Calculated properties

r²SCAN+rVV10 predicts that P2₁/c Ba₃As₁₄ (010) covered by Im3̄m Na (110) (remark: this method failed a lab check: work of separation) has a separation work of 0.57 J m⁻².
r²SCAN+rVV10 gives Ccce AuSn4(010) on P21/c ZrO2(11-1) (remark: this method failed a lab check: work of separation) a separation work of 0.57 J m⁻².
r²SCAN+rVV10 gives F4̄3m TiNiSn (110) covered by P2₁/m Nb₂Se₃ (101̄) (remark: this method failed a lab check: work of separation) a separation work of 1.51 J m⁻².
r²SCAN+rVV10 gives W(110) on Ta-ended TaN(0001) (ε-TaN structure) an ideal work of separation (W_sep) of 6.27 J m⁻², a work of adhesion (lesser of the work of separation and twice the metal surface energy) of 6.27 J m⁻², a wetting angle of 53 degrees and a film–substrate separation of 2.26 Å.